Computed values

In-Ga-Zn oxide (amorphous, 3:1:1 metal atomic ratio), O atom (neighbours In at 2.15 Å (which has 6 O), In at 2.15 Å (5 O), In at 2.21 Å (6 O), In at 2.38 Å (4 O); 3.65 Å from the defect) at an O vacancy holding one H (charge 0; as H on metal; the missing O was bonded to 2 In and 2 Zn; nearest metals Zn at 1.9 Å, In at 2.3 Å, In at 2.3 Å, Zn at 2.5 Å and Zn at 3.1 Å)
functional: HSE06 on r2SCAN geometries
remark: not checked against measurements; a learned potential made the glass; it may ionize in a larger cell; this form is never the stable one in HSE06
isotropic ¹⁷O hyperfine coupling: -50.6 MHz
principal ¹⁷O hyperfine value (smallest in size): -45.2 MHz
principal ¹⁷O hyperfine value (middle in size): -45.3 MHz
principal ¹⁷O hyperfine value (largest in size): -61.2 MHz

amorphous Ga-Zn-O with Ga:Zn = 5:1, O atom (neighbours Ga at 1.88 Å (which has 5 O), Ga at 1.89 Å (3 O), Zn at 2.01 Å (4 O); 2.89 Å from the defect) at an O vacancy (charge +1; the missing O was bonded to 3 Ga; nearest metals Ga at 1.9 Å, Ga at 2.1 Å, Ga at 2.9 Å, Ga at 3.0 Å and Zn at 3.5 Å)
functional: r2SCAN
remark: not checked against measurements; a learned potential made the glass; this form is never the stable one in HSE06
isotropic ¹⁷O hyperfine coupling: -47.9 MHz
principal ¹⁷O hyperfine value (smallest in size): -36.6 MHz
principal ¹⁷O hyperfine value (middle in size): -36.8 MHz
principal ¹⁷O hyperfine value (largest in size): -70.1 MHz